First-principles data

Task: estimate the PBEsol result for Sr$_{4}$SbBiO in I4mm (fixed Ba$_{4}$SbBiO cell).
Answer: lowest optical phonon at the zone centre (negative if imaginary) 46.09 cm⁻¹

Q: What does Stillinger-Weber (force field) give for Zn$_{6}$S$_{3}$SeTe$_{2}$ in P3m1?
A: The lowest optical phonon at the zone centre (negative if imaginary) is 37.24 cm⁻¹.

Q: What does PBEsol give for LiNbO2 in P63/mmc?
A: The lowest optical phonon at the zone centre (negative if imaginary) is 70.55 cm⁻¹, the mean lattice thermal conductivity at 300 K is 22.74 W/(m K), the lattice thermal conductivity across the c axis at 300 K is 31.52 W/(m K), the lattice thermal conductivity along the c axis at 300 K is 5.191 W/(m K) and the mean lattice thermal conductivity at 300 K with a single isotope of each element is 23.12 W/(m K).

Task: estimate the r²SCAN result for ordered Sn$_{1.5}$Si$_{1.5}$Pb in Amm2 (at 3 GPa).
Answer: lowest optical phonon at the zone centre (negative if imaginary) 12.70 cm⁻¹

Q: What does PBEsol give for In2Ga2AsP3 in R3m (at 0.5 GPa)?
A: The lowest optical phonon at the zone centre (negative if imaginary) is 39.87 cm⁻¹.

Task: estimate the r²SCAN result for Cu2CdSnTe4 in I-42m (+1.5% uniaxial strain along [100]).
Answer: lowest optical phonon at the zone centre (negative if imaginary) 43.91 cm⁻¹

Q: What does r²SCAN+rVV10 give for Mo2SSe2Te in P3m1?
A: The lowest optical phonon at the zone centre (negative if imaginary) is 23.46 cm⁻¹.

Task: estimate the r²SCAN result for SnHf$_{2}$SiO$_{8}$ in Immm.
Answer: lowest optical phonon at the zone centre (negative if imaginary) 53.84 cm⁻¹, mean lattice thermal conductivity at 300 K 13.38 W/(m K) and mean lattice thermal conductivity at 300 K with a single isotope of each element 13.52 W/(m K)

Task: estimate the PBEsol result for Pb$_{4}$S$_{6}$SeTe in R3m.
Answer: lowest optical phonon at the zone centre (negative if imaginary) 17.96 cm⁻¹

Q: What does PBEsol give for Zn$_{2}$Si in P-3m1?
A: The lowest optical phonon at the zone centre (negative if imaginary) is 50.70 cm⁻¹.

Q: What does r²SCAN give for Mg$_{4}$SnSiO$_{8}$ in I-4?
A: The lowest optical phonon at the zone centre (negative if imaginary) is 103.4 cm⁻¹, the mean electronic relative permittivity is 2.870, the long-wavelength refractive index (mean over directions) is 1.694 and the birefringence (extraordinary less ordinary index) is 0.001.

Task: estimate the rVV10 result for Ca$_{2}$In$_{2}$S$_{5}$ in P-3m1 ((0001)-plane biaxial strain: +1.6%).
Answer: lowest optical phonon at the zone centre (negative if imaginary) 32.24 cm⁻¹

Task: estimate the PBEsol result for Pb$_{2}$Si$_{3}$ in R-3m (remark: metallic, and in good metals electrons carry most of the heat; the lattice part leaves out scattering by electrons, so may be too high).
Answer: lowest optical phonon at the zone centre (negative if imaginary) 26.65 cm⁻¹, mean lattice thermal conductivity at 300 K 11.02 W/(m K), lattice thermal conductivity across the c axis at 300 K 13.14 W/(m K), lattice thermal conductivity along the c axis at 300 K 6.782 W/(m K) and mean lattice thermal conductivity at 300 K with a single isotope of each element 11.17 W/(m K)

Q: What does r²SCAN give for InP in P42/mnm?
A: The lowest optical phonon at the zone centre (negative if imaginary) is 20.35 cm⁻¹, the mean lattice thermal conductivity at 300 K is 26.77 W/(m K), the lattice thermal conductivity across the c axis at 300 K is 23.80 W/(m K), the lattice thermal conductivity along the c axis at 300 K is 32.71 W/(m K) and the mean lattice thermal conductivity at 300 K with a single isotope of each element is 26.88 W/(m K).
Measurements on InP (cubic, F-43m) find a thermal conductivity of 68 W/(m K) (300 K). Measurements on InP (zincblende, F-43m) find a thermal conductivity of 70 W/(m K) (298 K) and a thermal conductivity of 68 W/(m K) (298 K).

Task: estimate the MACE-MPA-0 (machine-learned potential) result for CsMg$_{4}$P$_{3}$ in P4/mmm.
Answer: lowest optical phonon at the zone centre (negative if imaginary) 40.40 cm⁻¹

Task: estimate the HSE06 result for Sb2GaP3 in R3.
Answer: lowest optical phonon at the zone centre (negative if imaginary) -122.3 cm⁻¹

Q: What does PBEsol give for MgBe$_{4}$SSe$_{4}$ in I-4m2?
A: The lowest optical phonon at the zone centre (negative if imaginary) is 58.71 cm⁻¹.

Task: estimate the HSE06 result for Li$_{2}$HgBr$_{2}$I$_{2}$ in P1.
Answer: lowest optical phonon at the zone centre (negative if imaginary) 33.89 cm⁻¹

Task: estimate the r²SCAN result for beta-PtO$_{2}$ in Pnnm.
Answer: lowest optical phonon at the zone centre (negative if imaginary) 175.9 cm⁻¹

Task: estimate the r²SCAN result for HgZn$_{5}$S$_{4}$Te$_{2}$ in R3 (+1.5% shear deformation between [11-20] and [0001]).
Answer: lowest optical phonon at the zone centre (negative if imaginary) 40.29 cm⁻¹

Task: estimate the PBEsol result for ordered In$_{0.6}$Al$_{0.4}$P in I-4m2.
Answer: lowest optical phonon at the zone centre (negative if imaginary) 55.57 cm⁻¹

Task: estimate the PBEsol result for Si$_{2}$Ge$_{3}$C in Cm.
Answer: lowest optical phonon at the zone centre (negative if imaginary) 67.63 cm⁻¹

Task: estimate the r²SCAN result for BaSrSTe in R3m.
Answer: lowest optical phonon at the zone centre (negative if imaginary) 79.65 cm⁻¹, mean electronic relative permittivity 4.964, long-wavelength refractive index (mean over directions) 2.228 and birefringence (extraordinary less ordinary index) -0.011

Q: What does PBEsol give for PdSe$_{2}$ in P2$_{1}$/c (at 3 GPa)?
A: The lowest optical phonon at the zone centre (negative if imaginary) is 53.15 cm⁻¹.

Q: What does PBEsol give for MgCdHg$_{2}$Se$_{4}$ in Cm?
A: The lowest optical phonon at the zone centre (negative if imaginary) is 22.25 cm⁻¹.

Q: What does Stillinger-Weber (force field) give for Hg$_{3}$ZnS$_{2}$Te$_{2}$ in Pmm2?
A: The lowest optical phonon at the zone centre (negative if imaginary) is 40.58 cm⁻¹.

Q: What does PBEsol give for Ir$_{5}$Cd in P4/mmm (fixed Pt$_{5}$Cd cell)?
A: The lowest optical phonon at the zone centre (negative if imaginary) is 59.53 cm⁻¹.

Task: estimate the PET-OMat-S (machine-learned potential) result for V$_{3}$Pt$_{5}$ in Amm2.
Answer: lowest optical phonon at the zone centre (negative if imaginary) 71.93 cm⁻¹

Q: What does optPBE-vdW give for CO$_{2}$ in R-3c?
A: The lowest optical phonon at the zone centre (negative if imaginary) is 28.57 cm⁻¹.

Q: What does PBEsol+D3(BJ) give for NaInTe$_{2}$ in P-4m2?
A: The lowest optical phonon at the zone centre (negative if imaginary) is 25.16 cm⁻¹.

Task: estimate the r²SCAN result for monoclinic Cd3SSeTe in Cm, No. 8.
Answer: lowest optical phonon at the zone centre (negative if imaginary) 38.79 cm⁻¹

Task: estimate the PET-MAD-S 1.6 (machine-learned potential) result for Mg3Zn2 in P-3m1.
Answer: lowest optical phonon at the zone centre (negative if imaginary) 112.3 cm⁻¹